palladium sulfide (Pd₂S₃) in Cmcm, #63 was studied in r2SCAN+rVV10, where its energy cost of exfoliation per unit area (ΔE_exf) equals 18.9 meV/Å^2, its exfoliation energy equals 63 meV atom⁻¹, its monolayer IP equals 5.15 eV and its 1L electron affinity equals 4.62 eV. Nb₂CSe₂ in R-3m, #166 was studied in r2SCAN+rVV10, where its energy cost of exfoliation per unit area (ΔE_exf) equals 23.6 meV/Å^2, its exfoliation energy equals 45 meV atom⁻¹, its exfoliation energy E_exf referenced to a more stable stacking sequence equals 25.6 meV/Å^2, its single-layer electronic density of states at the Fermi energy equals 0.18 per eV per atom and its work function W of the 2D sheet equals 5.27 eV. nickel tin telluride (Ni₅SnTe₂) in I4/mmm, #139 was studied in r2SCAN+rVV10, where its energy cost of exfoliation per unit area (ΔE_exf) equals 29.7 meV/Å^2, its exfoliation energy equals 52 meV atom⁻¹, its single-layer electronic density of states at the Fermi energy equals 0.52 per eV per atom, its work function W of the 2D sheet equals 4.34 eV and its layer thickness between outermost atomic planes equals 6.89 Å. Within r2SCAN+rVV10, NiPS₃ in C2/m, #12 is found to have an energy cost of exfoliation per unit area (ΔE_exf) of 18.1 meV/Å^2, an exfoliation energy of 53 meV atom⁻¹, a monolayer IP of 6.28 eV and a 1L electron affinity of 4.59 eV. Ba₂MgPt intermetallic in R3m, #160 was studied in r2SCAN+rVV10, where its energy cost of exfoliation per unit area (ΔE_exf) equals 32.7 meV/Å^2, its exfoliation energy equals 151 meV atom⁻¹, its single-layer electronic density of states at the Fermi energy equals 0.76 per eV per atom, its work function W of the 2D sheet equals 2.46 eV and its layer thickness between outermost atomic planes equals 4.33 Å. Within r2SCAN+rVV10, bismuth indium selenide (BiInSe₃) in R3m, #160 is found to have an energy cost of exfoliation per unit area (ΔE_exf) of 18.4 meV/Å^2, an exfoliation energy of 52 meV atom⁻¹ and a work function difference ΔΦ between the two faces of the monolayer of 0.47 eV. Within r2SCAN+rVV10, Tl2IrI2Br4 in C2/m is found to have an energy cost of exfoliation per unit area (ΔE_exf) of 19.3 meV/Å^2, an exfoliation energy of 93 meV atom⁻¹, a single-layer electronic density of states at the Fermi energy of 0.60 per eV per atom, a work function W of the 2D sheet of 5.85 eV and a layer thickness between outermost atomic planes of 4.25 Å. C₁₂H₁₀Cl₂CsN₂O₄ in P-1, #2 was studied in r2SCAN+rVV10, where its energy cost of exfoliation per unit area (ΔE_exf) equals 14.1 meV/Å^2, its exfoliation energy equals 14 meV atom⁻¹, its monolayer IP equals 4.68 eV and its 1L electron affinity equals 4.16 eV. Within r2SCAN+rVV10, sodium tin arsenide (NaSn₂As₂) in R-3m, #166 is found to have an energy cost of exfoliation per unit area (ΔE_exf) of 80.3 meV/Å^2, an exfoliation energy of 224 meV atom⁻¹, a single-layer electronic density of states at the Fermi energy of 0.83 per eV per atom, a work function W of the 2D sheet of 4.90 eV and a layer thickness between outermost atomic planes of 6.53 Å. Sn₂Sb₂Te₄S in P-3m1, #164 was studied in r2SCAN+rVV10, where its energy cost of exfoliation per unit area (ΔE_exf) equals 20.2 meV/Å^2, its exfoliation energy equals 36 meV atom⁻¹ and its monolayer IP equals 4.76 eV. Within r2SCAN+rVV10, CaAu2F12 in P-4m2 is found to have an energy cost of exfoliation per unit area (ΔE_exf) of 9.9 meV/Å^2, an exfoliation energy of 24 meV atom⁻¹, an exfoliation energy E_exf referenced to a more stable stacking sequence of 10.3 meV/Å^2 and a monolayer IP of 10.27 eV. copper iodide (CuI) in P-3m1, #164 was studied in r2SCAN+rVV10, where its energy cost of exfoliation per unit area (ΔE_exf) equals 16.3 meV/Å^2, its exfoliation energy equals 59 meV atom⁻¹, its monolayer IP equals 4.92 eV and its 1L electron affinity equals 2.34 eV.